First-principles data

formula  symmetry  case  theory  remark  ΔEB(As 3d) relative to the perfect crystal (initial state, mean of 11 atoms 4.0 Å from the defect centre) [eV]
zinc-blende GaAs  F-43m  Ga on As's site, charge -2  DFT-r2SCAN  such values missed their lab check; one k-point can split like atoms by about 0.3 eV  -0.54